Simulation summary

[r²SCAN+rVV10] tetragonal BaTiO₃(110) with a cubic Na₂O(110) overlayer, fit 4: work of separation = 0.912 J/m², shortest distance across = 2.17 Å, interface dipole = -0.817 eV
[r²SCAN+rVV10] tetragonal CuGaSe₂(101) with a monoclinic MgWO₄(010) overlayer: work of separation = 0.404 J/m², shortest distance across = 2.01 Å, interface dipole = -0.528 eV
[r²SCAN+rVV10] hexagonal ZnO(11-20) with a monoclinic ScAl₃N₄(010) [wurtzite (11-20)] overlayer: work of separation = 3.71 J/m², shortest distance across = 1.84 Å, interface dipole = -0.832 eV
[r²SCAN+rVV10] cubic V₃Si(100) with a hexagonal V₂AlC(0001) overlayer: work of separation = 4.92 J/m², shortest distance across = 2.41 Å, contact potential = 0.452 eV